DFT results

pristine Rh(111), surface Rh atom (bonded to 9 Rh, and to Si of the adsorbate; level with the adsorbate-free surface's top heavy atom; one of 2 alike) beside reacted SiBr4 (split into BrSi (on Rh) and 3 × Br (on Rh)), surface coverage 1.01 nm⁻² | r²SCAN+rVV10 (remark: other products may be lower) | lower end of the Rh–Rh bond-length range 2.62 angstrom | longest Rh-Rh bond distance 2.82 angstrom | surface–adsorbate Rh–Si bond length 2.24 angstrom